Calculated properties

With hybrid DFT (HSE06), we obtain for SrMgSF2 [P4mm] a calculated smallest direct gap of 4.583 eV.
With PET-OMat-S (machine-learned potential), we obtain for Cu2InSb2 [P-3m1] (remark: doubtful: it relaxed to a cell whose proportions differ from the given one's by over 8%) a shear modulus (VRH average) of 13.23 GPa, a Hill Young's modulus EH of 36.29 GPa, a c11 of 65.86 GPa, a c12 of 50.88 GPa, a c13 of 27.89 GPa and a c33 of 80.52 GPa.